Task: estimate the r²SCAN result for the BeMo2 (301) surface (I4/mcm).
Answer: surface energy 3.29 J m-2

Task: estimate the r²SCAN result for LaO2Rb (R-3m).
Answer: shear elastic modulus 37 GPa and elastic modulus (E) 94 GPa

Q: What does G0W0@r²SCAN give for B4Ti3 (Immm)?
A: The inelastic lifetime τ of 2 eV electrons in the G0W0 approximation is 8.5 fs, the mean free path for inelastic scattering of 2 eV electrons at the G0W0 level is 3.6 nm, the mean free path for inelastic scattering of 5 eV electrons at the G0W0 level is 0.5 nm, the inelastic lifetime τ of 2 eV holes in the G0W0 approximation is 7.5 fs and the hole IMFP at 2 eV (G0W0) is 2.2 nm.

Q: What does harmonic phonons in HSE06 (as a correction to r²SCAN's) give for Li5S4Y (Immm)?
A: The average phonon frequency (HSE06) is 256 cm⁻¹, the E_ZPE from HSE06 phonons is 47.6 meV atom⁻¹, the HSE06 frequency of the lowest cell-doubling zone-boundary mode (imaginary modes shown as negative) is 58 cm⁻¹, the highest phonon wavenumber from the HSE06 hybrid functional is 461 cm⁻¹, the one-dimensional root-mean-square displacement of lithium at 0 K (HSE06) is 0.0945 Å and the HSE06 mean force constant of Li is 41.8 N/m.